Task: estimate the r2SCAN+D3(BJ) result for PtSTe (P3m1).
Answer: density of states within about 0.2 eV of the Fermi level 0.221 states/eV per atom and mean Fermi velocity 4.556 10⁵ m/s

Task: estimate the PBE result for bismuth monoselenide (BiSe) (Fm-3m) (pressurized to 1 GPa).
Answer: density of states within about 0.2 eV of the Fermi level 0.742 states/eV per atom and mean Fermi velocity 9.569 10⁵ m/s

Task: estimate the r2SCAN result for Cr3Si-type Nb3Sb (under biaxial strain of +2% in the (111) plane).
Answer: density of states within about 0.2 eV of the Fermi level 0.540 states/eV per atom, energy relative to the unstrained cell 12.11 meV/atom and mean in-plane stress, positive in tension 5.113 GPa

Q: What does PBE give for C2Cr3Mn3Zn2 (P-4m2) (under biaxial strain of -0.75% in the (110) plane)?
A: The density of states within about 0.2 eV of the Fermi level is 0.866 states/eV per atom, the spin polarisation near the Fermi level is 21.13 %, the largest spin moment on one atom is 2.079 μB, the energy relative to the unstrained cell is 1.268 meV/atom and the mean in-plane stress, positive in tension is -2.144 GPa.